Calculations on p-type conduction in Ag₂GeS₃ [Cc, No. 9] with HSE06+SOC yield a Seebeck coefficient (1e+18 cm⁻³ doping, 600 K) of 715 μV K⁻¹, a Seebeck coefficient (1e+19 cm⁻³ doping, 600 K) of 517 μV K⁻¹, a Seebeck coefficient (1e+20 cm⁻³ doping, 600 K) of 322 μV K⁻¹ and a Seebeck coefficient (1e+21 cm⁻³ doping, 600 K) of 141 μV K⁻¹. With r2SCAN and HSE06, we obtain for CaCuAs₂O₇ [P2₁/c, No. 14] a largest ωLO among the polar modes of 942 cm-1. Calculations on conduction-band electrons in Cu₂InGaTe₄ (copper indium gallium telluride) [I-42m, No. 121] with HSE06+SOC yield a Seebeck coefficient (1e+18 cm⁻³ doping, 900 K) of -345 μV K⁻¹, a Seebeck coefficient (1e+19 cm⁻³ doping, 900 K) of -306 μV K⁻¹ and a Seebeck coefficient (1e+20 cm⁻³ doping, 900 K) of -139 μV K⁻¹. With DFT-r2SCAN, we obtain for LaAgOSe [P4/nmm, No. 129] a phonon cut-off frequency ν_max of 524 cm-1, a highest LO phonon frequency at Γ of 524 cm-1, an average phonon frequency ⟨ω⟩ of 173 cm-1, a TD derived from the average phonon frequency of 332 K, a widest gap in the phonon density of states of 66 cm-1 and a zero-point energy (ZPE) of 32.2 meV/atom. Calculations on SrMgGe (strontium magnesium germanide) [P4/nmm, No. 129] (at 600 K) with DFT-r2SCAN yield a phonon frequency at which cumulative κ_lat reaches 50% of the total of 73 cm-1 and a phonon frequency at which cumulative κ_lat reaches 90% of the total of 133 cm-1. Calculations on Rb3K2AuBi2 [R-3m] with r2SCAN+rVV10 yield an rms atomic displacement of rubidium per Cartesian direction at 0 K of 0.062 Å, an rms atomic displacement of potassium per Cartesian direction at 0 K of 0.069 Å, an rms atomic displacement of gold per Cartesian direction at 0 K of 0.044 Å and an rms atomic displacement of bismuth per Cartesian direction at 0 K of 0.043 Å. Calculations on holes in Al2Te5 [C2/m] with r2SCAN+SOC (remark: The undoped crystal's own electrons and holes change the coefficient by 10 μV/K or more up to 10¹⁸ per cm³ at 900 K, and the second set's often at heavier doping and lower temperature too. Those values hang on the gap, and on giving electrons and holes the same relaxation time. r2SCAN usually makes a gap too narrow. HSE06 gives these bands a gap of 1.38 eV) yield a Seebeck coefficient (1e+18 cm⁻³ doping, 900 K) of 670 μV K⁻¹, a Seebeck coefficient (1e+19 cm⁻³ doping, 900 K) of 505 μV K⁻¹, a Seebeck coefficient (1e+20 cm⁻³ doping, 900 K) of 310 μV K⁻¹ and a Seebeck coefficient (1e+21 cm⁻³ doping, 900 K) of 128 μV K⁻¹. Calculations on Sb(TeO3)Cl [Pnma] with r2SCAN+rVV10 and r2SCAN yield an isotropic average of the electronic dielectric tensor of 4.46. Calculations on chalcopyrite MgSnAs₂ with DFT-r2SCAN yield a slope of Eg(T) at 300 K from lattice expansion alone of -0.04 meV/K, a zero-point lattice expansion (ZPLE) contribution to the band gap ZPR of -18 meV and a thermal expansion contribution to the band gap renormalization at 300 K (including zero-point expansion) of -20 meV. Calculations on NaMgSb (sodium magnesium antimonide) [P4/nmm, No. 129] (at 300 K) with r2SCAN+rVV10 yield an upper cut-off frequency enclosing 50% of the integrated spectral thermal conductivity κ(ω) for 100 nm grains of 58 cm-1 and an upper cut-off frequency enclosing 90% of the integrated spectral thermal conductivity κ(ω) for 100 nm grains of 235 cm-1. Calculations on RhTe₆I₃ [R-3c, No. 167] with r2SCAN and r2SCAN+rVV10 yield an ε(0) of 23.6. Calculations on p-type conduction in Bi₃ScSe₆ (bismuth scandium selenide) [P2₁/m, No. 11] with r2SCAN+SOC (remark: The undoped crystal's own electrons and holes change the coefficient by 10 μV/K or more up to 10¹⁹ per cm³ at 600 K and up to 10²⁰ at 900 K, and the second set's often at heavier doping and lower temperature too. Those values, of which some even have their sign reversed, hang on the gap, and on giving electrons and holes the same relaxation time. r2SCAN usually makes a gap too narrow. HSE06 gives these bands a gap of 0.56 eV) yield a Seebeck coefficient (1e+18 cm⁻³ doping, 300 K) of 490 μV K⁻¹, a Seebeck coefficient (1e+19 cm⁻³ doping, 300 K) of 295 μV K⁻¹, a Seebeck coefficient (1e+20 cm⁻³ doping, 300 K) of 118 μV K⁻¹ and a Seebeck coefficient (1e+21 cm⁻³ doping, 300 K) of 25 μV K⁻¹.